At the r²SCAN ΔSCF on r²SCAN+rVV10 geometries level, a C atom (in C5H2F6O2; bonded to 2 C and O) of reacted hexafluoroacetylacetone (enol) (turned into C6H5F6O2 (with CH3 from the slab, on Si)) on amorphous SiO$_{2}$ with 4.1 Si-CH$_{3}$ groups/nm² (adsorbed at a surface density of 0.69 × 10¹⁴ per cm²) (remark: not checked against measurements; one small patch, and a learned potential made the glass; other products may be lower) shows a C 1s BE shift from the C site in an isolated Hhfac molecule coordinated to O and 2 C (adjacent non-hydrogen atoms at 1.31, 1.36 and 1.52 Å) of -2.29 eV, an initial-state part of the C 1s shift (relative to C bonded to O and 2 C in gaseous Hhfac, 1.31, 1.36 and 1.52 Å from its heavy neighbours) of -1.54 eV and a final-state (screening) part of the C 1s shift (relative to C bonded to O and 2 C in gaseous Hhfac, 1.31, 1.36 and 1.52 Å from its heavy neighbours) of -0.75 eV.